Relaxed structures from a DFT study of a vacancy of N in BN (F-43m)

They can include metastable forms and reference structures, such as a clean host or a free molecule. Learned potentials proposed many of the starting structures, and made any amorphous part.

A periodic cell (B108N107, charge +1), relaxed in HSE06:
215
Lattice="0 10.8294 0 -10.8294 0 0 0 0 10.8294" pbc="T T T"
B -3.612 0 -0.001
B -1.812 1.812 0.007
B -3.61 3.611 0
B 0 3.612 -0.001
B -9.024 5.412 -0.001
B -5.413 5.414 0
B -7.212 7.212 0.007
B -5.412 9.024 -0.001
B -0.056 0.056 0.055
B -8.968 8.968 0.055
N -9.927 0.89 0.888
N -6.322 0.899 0.898
N -2.707 0.902 0.901
N -8.125 2.703 0.898
N -4.513 2.706 0.901
N -0.902 2.707 0.901
N -9.927 4.512 0.9
N -6.318 4.511 0.901
N -2.706 4.513 0.901
N -8.122 6.318 0.901
N -4.511 6.318 0.901
N -0.899 6.322 0.898
N -9.926 8.135 0.889
N -6.317 8.122 0.901
N -2.702 8.125 0.898
N -8.135 9.926 0.888
N -4.512 9.927 0.9
N -0.89 9.928 0.889
B -5.415 0 1.803
B -1.812 0.008 1.811
B -7.221 1.804 1.802
B -3.613 1.807 1.806
B -0.008 1.812 1.811
B -9.025 3.609 1.803
B -5.415 3.609 1.804
B -1.807 3.613 1.806
B -7.217 5.412 1.806
B -3.609 5.415 1.804
B 0.001 5.415 1.803
B -9.016 7.212 1.811
B -5.411 7.217 1.806
B -1.803 7.221 1.802
B -10.826 9.028 1.806
B -7.212 9.016 1.811
B -3.609 9.025 1.803
B -9.028 10.826 1.807
N -8.125 0.899 2.701
N -4.513 0.902 2.705
N -0.902 0.902 2.706
N -9.927 2.705 2.704
N -6.319 2.706 2.705
N -2.707 2.708 2.706
N -8.122 4.511 2.705
N -4.512 4.512 2.706
N -0.902 4.513 2.705
N -9.926 6.319 2.704
N -6.317 6.317 2.706
N -2.705 6.319 2.705
N -8.122 8.122 2.706
N -4.511 8.123 2.705
N -0.899 8.125 2.701
N -9.927 9.927 2.705
N -6.319 9.926 2.704
N -2.705 9.928 2.704
B -7.22 0 3.608
B -3.61 0.001 3.609
B 0 0 3.611
B -9.025 1.804 3.608
B -5.415 1.805 3.608
B -1.807 1.807 3.612
B -7.219 3.609 3.608
B -3.61 3.611 3.609
B -0.001 3.611 3.609
B -9.023 5.414 3.609
B -5.414 5.414 3.609
B -1.805 5.415 3.608
B -7.217 7.217 3.612
B -3.609 7.219 3.608
B 0.001 7.22 3.608
B -9.024 9.024 3.611
B -5.413 9.023 3.609
B -1.804 9.025 3.608
N -9.927 0.902 4.511
N -6.318 0.902 4.51
N -2.706 0.902 4.512
N -8.122 2.706 4.51
N -4.512 2.707 4.511
N -0.902 2.706 4.512
N -9.927 4.512 4.511
N -6.317 4.512 4.511
N -2.707 4.512 4.511
N -8.122 6.318 4.512
N -4.512 6.317 4.511
N -0.902 6.318 4.51
N -9.927 8.123 4.511
N -6.318 8.123 4.512
N -2.706 8.123 4.51
N -8.123 9.927 4.511
N -4.512 9.927 4.511
N -0.901 9.927 4.511
B -9.024 0 5.411
B -5.413 0.001 5.412
B -1.804 0 5.414
B -7.217 1.807 5.41
B -3.609 1.805 5.414
B 0.001 1.804 5.414
B -9.023 3.611 5.412
B -5.414 3.611 5.413
B -1.805 3.609 5.414
B -7.219 5.415 5.414
B -3.61 5.414 5.413
B -0.001 5.414 5.412
B -9.025 7.22 5.414
B -5.415 7.219 5.414
B -1.807 7.217 5.41
B -7.22 9.025 5.414
B -3.61 9.023 5.412
B 0 9.024 5.411
N -8.122 0.903 6.316
N -4.511 0.902 6.317
N -0.899 0.899 6.321
N -9.926 2.705 6.318
N -6.317 2.708 6.316
N -2.705 2.706 6.318
N -8.122 4.513 6.317
N -4.512 4.512 6.316
N -0.902 4.511 6.317
N -9.927 6.319 6.318
N -6.319 6.319 6.318
N -2.707 6.317 6.316
N -8.125 8.125 6.321
N -4.513 8.123 6.317
N -0.902 8.122 6.316
N -9.927 9.927 6.317
N -6.319 9.928 6.318
N -2.705 9.926 6.318
B -7.212 0.008 7.211
B -3.609 0 7.219
B -9.016 1.813 7.211
B -5.411 1.807 7.216
B -1.803 1.804 7.22
B -7.217 3.613 7.216
B -3.609 3.609 7.218
B 0.001 3.609 7.219
B -9.025 5.415 7.219
B -5.415 5.415 7.218
B -1.807 5.412 7.216
B -7.221 7.221 7.22
B -3.613 7.217 7.216
B -0.008 7.212 7.211
B -9.028 9.028 7.215
B -5.415 9.025 7.219
B -1.812 9.016 7.211
B -10.826 10.826 7.215
N -9.926 0.89 8.134
N -6.317 0.903 8.121
N -2.702 0.899 8.124
N -8.122 2.707 8.121
N -4.511 2.706 8.121
N -0.899 2.703 8.124
N -9.927 4.512 8.122
N -6.318 4.513 8.121
N -2.706 4.511 8.121
N -8.125 6.322 8.124
N -4.513 6.318 8.121
N -0.902 6.318 8.121
N -9.927 8.135 8.134
N -6.322 8.125 8.124
N -2.707 8.122 8.121
N -8.135 9.928 8.134
N -4.512 9.927 8.122
N -0.889 9.926 8.134
B -5.412 0 9.023
B -8.967 0.057 8.967
B -10.826 1.808 9.027
B -7.212 1.813 9.015
B -3.609 1.804 9.024
B -9.024 3.612 9.023
B -5.413 3.611 9.022
B -1.804 3.609 9.024
B -7.22 5.415 9.024
B -3.61 5.414 9.022
B 0 5.412 9.023
B -9.028 7.217 9.027
B -5.415 7.22 9.024
B -1.812 7.212 9.015
B -7.216 9.028 9.027
B -3.612 9.024 9.023
B -0.056 8.968 8.967
B -1.807 10.826 9.027
N -8.135 0.89 9.925
N -4.512 0.902 9.926
N -0.889 0.89 9.926
N -9.927 2.706 9.926
N -6.319 2.705 9.925
N -2.705 2.705 9.926
N -8.123 4.512 9.926
N -4.512 4.512 9.926
N -0.901 4.512 9.926
N -9.927 6.318 9.926
N -6.319 6.319 9.926
N -2.705 6.319 9.925
N -8.135 8.135 9.926
N -4.512 8.123 9.926
N -0.89 8.135 9.925
N -6.318 9.927 9.926
N -2.706 9.927 9.926
B -9.028 1.808 10.825
B -5.415 1.804 10.828
B -7.22 3.609 10.828
B -1.804 5.415 10.828
B -10.826 7.217 10.825
B -3.609 7.22 10.828
B -1.807 9.028 10.825
B -7.216 10.826 10.825

A periodic cell (B108N107, charge +1), relaxed in HSE06:
215
Lattice="0 10.8294 0 -10.8294 0 0 0 0 10.8294" pbc="T T T"
B -10.828 -0.001 0
B -1.797 1.797 0.007
B -10.826 3.61 -0.001
B -9.027 5.415 -0.001
B -7.227 7.228 0.007
B -9.025 9.026 0
B -5.415 9.027 -0.001
B -3.609 10.827 -0.001
B -3.553 3.554 0.055
B -5.471 5.471 0.055
N -9.925 0.903 0.901
N -6.314 0.907 0.898
N -2.707 0.903 0.902
N -8.117 2.711 0.898
N -4.511 2.72 0.889
N -0.903 2.707 0.902
N -9.927 4.512 0.901
N -6.304 4.513 0.889
N -2.72 4.512 0.889
N -8.121 6.317 0.902
N -4.512 6.305 0.889
N -0.907 6.314 0.898
N -9.928 8.121 0.901
N -6.317 8.122 0.902
N -2.71 8.118 0.898
N -8.121 9.928 0.901
N -4.512 9.927 0.901
N -0.903 9.926 0.901
B -9.024 0.001 1.804
B -5.414 0.001 1.803
B -10.826 1.803 1.806
B -7.218 1.806 1.802
B -3.601 1.798 1.811
B -9.024 3.611 1.803
B -5.411 3.614 1.807
B -1.797 3.602 1.811
B -7.227 5.423 1.811
B -3.613 5.412 1.807
B 0 5.415 1.803
B -9.027 7.222 1.806
B -5.423 7.228 1.811
B -1.806 7.219 1.802
B -7.221 9.028 1.806
B -3.61 9.024 1.803
B 0 9.024 1.804
B -1.802 10.827 1.806
N -8.12 0.904 2.705
N -4.511 0.905 2.704
N -0.902 0.902 2.707
N -9.925 2.708 2.705
N -6.314 2.711 2.702
N -2.707 2.707 2.706
N -8.119 4.513 2.704
N -4.512 4.512 2.705
N -0.904 4.512 2.704
N -9.928 6.317 2.705
N -6.317 6.317 2.706
N -2.71 6.314 2.702
N -8.122 8.123 2.707
N -4.513 8.12 2.704
N -0.904 8.121 2.705
N -9.927 9.927 2.706
N -6.316 9.928 2.705
N -2.708 9.926 2.705
B -10.828 -0.001 3.609
B -7.22 0.001 3.608
B -3.608 -0.001 3.61
B -9.024 1.805 3.608
B -5.414 1.806 3.608
B -1.802 1.803 3.612
B -10.828 3.609 3.61
B -7.218 3.611 3.608
B -3.609 3.61 3.611
B -9.025 5.416 3.61
B -5.415 5.415 3.611
B -1.805 5.415 3.608
B -7.221 7.222 3.612
B -3.61 7.219 3.608
B 0 7.22 3.608
B -9.025 9.026 3.609
B -5.416 9.026 3.61
B -1.804 9.024 3.608
N -9.927 0.903 4.511
N -6.316 0.903 4.51
N -2.708 0.904 4.512
N -8.121 2.708 4.51
N -4.512 2.708 4.511
N -0.903 2.708 4.512
N -9.927 4.513 4.511
N -6.316 4.512 4.511
N -2.708 4.512 4.511
N -8.121 6.317 4.512
N -4.512 6.317 4.511
N -0.903 6.317 4.51
N -9.927 8.122 4.511
N -6.316 8.121 4.512
N -2.708 8.121 4.51
N -8.121 9.927 4.511
N -4.512 9.927 4.511
N -0.903 9.927 4.511
B -9.025 -0.001 5.413
B -5.416 -0.001 5.413
B -1.804 0.001 5.414
B -7.221 1.803 5.41
B -3.61 1.806 5.414
B 0 1.805 5.414
B -9.025 3.609 5.413
B -5.415 3.61 5.411
B -1.805 3.611 5.414
B -10.828 5.416 5.413
B -7.218 5.415 5.414
B -3.609 5.415 5.411
B -9.024 7.22 5.414
B -5.414 7.219 5.414
B -1.802 7.222 5.41
B -10.828 9.026 5.413
B -7.22 9.024 5.414
B -3.608 9.026 5.413
N -8.122 0.902 6.316
N -4.513 0.905 6.318
N -0.904 0.904 6.318
N -9.928 2.708 6.317
N -6.317 2.707 6.317
N -2.71 2.711 6.321
N -8.119 4.512 6.318
N -4.512 4.512 6.317
N -0.904 4.513 6.318
N -9.926 6.317 6.317
N -6.313 6.314 6.321
N -2.707 6.318 6.317
N -8.12 8.121 6.318
N -4.511 8.12 6.318
N -0.902 8.123 6.316
N -9.927 9.927 6.317
N -6.316 9.926 6.317
N -2.708 9.928 6.317
B -3.61 0.001 7.219
B 0 0.001 7.218
B -9.027 1.803 7.216
B -5.423 1.798 7.211
B -1.806 1.806 7.22
B -7.227 3.602 7.211
B -3.613 3.614 7.215
B 0 3.611 7.219
B -9.024 5.415 7.219
B -5.411 5.412 7.215
B -1.797 5.423 7.211
B -10.826 7.222 7.216
B -7.218 7.219 7.22
B -3.601 7.228 7.211
B -9.024 9.024 7.218
B -5.414 9.024 7.219
B -1.802 9.028 7.216
B -7.221 10.827 7.216
N -9.928 0.903 8.122
N -6.317 0.903 8.121
N -2.71 0.907 8.124
N -8.121 2.707 8.121
N -4.512 2.72 8.134
N -0.907 2.711 8.124
N -9.927 4.512 8.122
N -6.304 4.512 8.134
N -2.72 4.513 8.134
N -8.117 6.314 8.124
N -4.511 6.305 8.134
N -0.903 6.318 8.121
N -9.926 8.121 8.122
N -6.313 8.118 8.124
N -2.707 8.122 8.121
N -8.121 9.926 8.122
N -4.512 9.927 8.122
N -0.903 9.928 8.122
B -9.025 -0.001 9.022
B -1.805 0.001 9.024
B -7.227 1.798 9.015
B -3.613 1.802 9.027
B 0 1.806 9.024
B -9.027 3.61 9.023
B -5.471 3.554 8.967
B -1.801 3.614 9.027
B -10.826 5.415 9.023
B -7.222 5.412 9.027
B -3.553 5.471 8.967
B -9.024 7.219 9.024
B -5.411 7.223 9.027
B -1.797 7.228 9.015
B -10.828 9.026 9.022
B -7.218 9.024 9.024
B -3.609 9.027 9.023
B -5.415 10.827 9.023
N -8.12 0.905 9.925
N -4.512 0.904 9.926
N -0.904 0.905 9.927
N -9.927 2.708 9.926
N -6.304 2.72 9.925
N -2.72 2.72 9.926
N -8.12 4.512 9.926
N -0.903 4.512 9.926
N -9.927 6.317 9.926
N -6.304 6.305 9.926
N -2.72 6.305 9.925
N -8.119 8.12 9.927
N -4.512 8.121 9.926
N -0.904 8.12 9.925
N -9.927 9.927 9.926
N -6.316 9.927 9.926
N -2.708 9.927 9.926
B -7.218 0.001 10.828
B -9.024 1.806 10.828
B -5.411 1.802 10.825
B -7.222 3.614 10.825
B -1.801 5.412 10.825
B -3.613 7.223 10.825
B 0 7.219 10.828
B -1.805 9.024 10.828

A periodic cell (B108N107, net moment 1 μB), relaxed in HSE06:
215
Lattice="0 10.8294 0 -10.8294 0 0 0 0 10.8294" pbc="T T T"
B -10.825 0.002 0.003
B -7.222 0 -0.001
B -3.61 0.001 0.004
B -5.416 1.807 0
B -1.803 1.809 0.003
B -1.804 5.412 -0.001
B -10.827 7.217 0
B -3.611 7.215 0.003
B -5.418 9.023 0.003
B -1.804 9.023 0.004
N -9.923 0.904 0.903
N -6.32 0.904 0.9
N -2.707 0.905 0.901
N -8.122 2.708 0.902
N -4.514 2.711 0.9
N -0.901 2.711 0.903
N -9.926 4.512 0.902
N -6.318 4.512 0.902
N -2.707 4.512 0.902
N -8.122 6.316 0.902
N -4.514 6.314 0.903
N -0.901 6.313 0.9
N -9.923 8.12 0.9
N -6.32 8.12 0.903
N -2.707 8.119 0.902
N -8.122 9.927 0.902
N -4.515 9.927 0.902
N -0.899 9.927 0.901
B -9.021 0 1.804
B -5.418 0.002 1.8
B -1.803 0.001 1.799
B -10.827 1.807 1.803
B -7.22 1.806 1.805
B -3.611 1.809 1.8
B -9.024 3.61 1.805
B -5.415 3.61 1.805
B -1.804 3.613 1.804
B -10.828 5.414 1.805
B -7.22 5.414 1.805
B -3.61 5.412 1.804
B -9.023 7.219 1.805
B -5.416 7.218 1.803
B -1.803 7.216 1.8
B -10.825 9.023 1.8
B -7.222 9.024 1.804
B -3.61 9.024 1.799
N -8.121 0.903 2.709
N -4.516 0.906 2.696
N -0.9 0.904 2.7
N -9.926 2.708 2.708
N -6.317 2.708 2.708
N -2.708 2.711 2.702
N -8.122 4.512 2.708
N -4.512 4.511 2.71
N -0.902 4.513 2.709
N -9.926 6.317 2.708
N -6.317 6.316 2.709
N -2.706 6.314 2.703
N -8.123 8.122 2.71
N -4.513 8.121 2.702
N -0.898 8.118 2.696
N -9.923 9.926 2.702
N -6.32 9.928 2.703
N -2.707 9.927 2.695
B -10.825 0 3.598
B -7.217 -0.001 3.612
B -3.614 0.006 3.588
B -9.024 1.804 3.611
B -5.413 1.804 3.609
B -1.805 1.809 3.598
B -7.219 3.61 3.611
B -3.609 3.608 3.612
B 0 3.609 3.611
B -9.024 5.415 3.611
B -5.414 5.415 3.611
B -1.805 5.417 3.612
B -7.219 7.22 3.611
B -3.609 7.217 3.599
B -0.001 7.221 3.609
B -9.026 9.025 3.612
B -5.417 9.025 3.599
B -1.798 9.02 3.588
N -9.931 0.898 4.511
N -6.309 0.899 4.516
N -2.713 0.902 4.486
N -8.121 2.705 4.514
N -4.509 2.7 4.515
N -0.906 2.703 4.511
N -9.928 4.513 4.514
N -6.315 4.512 4.514
N -2.707 4.512 4.514
N -8.122 6.319 4.514
N -4.507 6.322 4.511
N -0.905 6.325 4.516
N -9.934 8.125 4.516
N -6.312 8.126 4.511
N -2.699 8.125 4.489
N -8.122 9.927 4.514
N -4.509 9.934 4.489
N -0.902 9.92 4.486
B -3.574 9.06 5.325
B -1.837 10.797 5.318
B -7.215 1.801 5.415
B -3.601 1.788 5.416
B -0.016 1.788 5.409
B -9.027 3.606 5.414
B -5.41 3.605 5.415
B -1.806 3.606 5.415
B -7.216 5.418 5.414
B -3.607 5.418 5.415
B -0.004 5.419 5.415
B -9.028 7.224 5.415
B -5.397 7.236 5.41
B -1.812 7.237 5.417
B -7.216 9.026 5.415
B -0.017 9.033 5.416
B -9.028 10.828 5.415
B -5.397 10.822 5.417
N -8.122 0.9 6.316
N -4.469 0.859 6.325
N -0.945 0.859 6.307
N -9.937 2.697 6.315
N -6.307 2.697 6.318
N -2.707 2.699 6.316
N -8.122 4.512 6.316
N -4.509 4.512 6.316
N -0.905 4.512 6.316
N -9.937 6.327 6.318
N -6.307 6.327 6.315
N -2.707 6.325 6.316
N -8.122 8.124 6.316
N -4.468 8.165 6.308
N -0.946 8.165 6.325
N -9.935 9.927 6.316
N -6.309 9.927 6.316
B -9.029 1.8 7.217
B -5.398 1.788 7.223
B -1.812 1.787 7.215
B -7.216 3.606 7.218
B -3.608 3.606 7.217
B -0.004 3.605 7.217
B -9.027 5.418 7.218
B -5.41 5.419 7.217
B -1.806 5.418 7.217
B -7.215 7.224 7.217
B -3.602 7.236 7.216
B -0.016 7.236 7.223
B -9.028 9.026 7.217
B -5.397 9.032 7.216
B -7.216 10.827 7.217
B -0.017 10.821 7.215
B -1.84 9.056 7.311
B -3.578 10.794 7.311
N -9.935 0.899 8.117
N -6.312 0.898 8.122
N -2.7 0.9 8.144
N -8.123 2.705 8.118
N -4.508 2.702 8.122
N -0.905 2.699 8.117
N -9.929 4.511 8.118
N -6.315 4.513 8.119
N -2.707 4.512 8.119
N -8.121 6.319 8.119
N -4.509 6.324 8.117
N -0.906 6.321 8.122
N -9.931 8.126 8.122
N -6.309 8.124 8.117
N -2.714 8.122 8.146
N -8.122 9.927 8.119
N -4.512 9.92 8.146
N -0.905 9.933 8.144
B -9.026 -0.001 9.02
B -5.419 -0.001 9.034
B -1.799 0.005 9.044
B -7.219 1.804 9.021
B -3.609 1.808 9.033
B -0.001 1.803 9.023
B -9.024 3.609 9.021
B -5.414 3.609 9.021
B -1.805 3.607 9.02
B -7.219 5.415 9.021
B -3.609 5.416 9.021
B 0 5.415 9.021
B -9.025 7.22 9.021
B -5.413 7.221 9.023
B -1.805 7.215 9.034
B -10.826 9.024 9.034
B -7.217 9.025 9.021
B -3.615 9.019 9.044
N -8.123 0.902 9.923
N -4.514 0.904 9.932
N -0.898 0.906 9.936
N -9.926 2.707 9.924
N -6.317 2.708 9.924
N -2.706 2.71 9.93
N -8.122 4.512 9.924
N -4.512 4.513 9.923
N -0.902 4.511 9.923
N -9.926 6.316 9.924
N -6.317 6.316 9.924
N -2.708 6.313 9.93
N -8.121 8.121 9.923
N -4.516 8.118 9.937
N -0.901 8.12 9.932
N -9.923 9.927 9.93
N -6.321 9.926 9.93
N -2.707 9.927 9.938
B -9.023 1.806 10.827
B -10.828 3.61 10.827
B -7.22 3.61 10.828
B -3.61 3.612 10.828
B -9.024 5.414 10.828
B -5.415 5.414 10.827
B -7.22 7.219 10.827
B -9.021 9.024 10.828
